Simulation summary

Crystal; Symmetry; experimental value; Theory; Result
CdTl2SnSb4; Cm; -; DFT-PBEsol; "ρ_calc 6.587 g/cm³; mean nearest-neighbour distance 2.820 angstrom; a-axis lattice constant 15.38 angstrom; b 4.659 angstrom; c-axis lattice parameter 8.052 angstrom; conventional unit-cell parameter β 99.84 °"
hcp niobium; P63/mmc, #194; Nb (bc cubic, Im-3m): density = 8.57 g/cm³ (293 K); DFT-PBE; "ρ_calc 8.296 g/cm³; mean nearest-neighbour distance 2.863 angstrom; a-axis lattice constant 2.863 angstrom; c-axis lattice parameter 5.241 angstrom; average nearest-neighbor distance at the 12-coordinate Nb site 2.980 angstrom"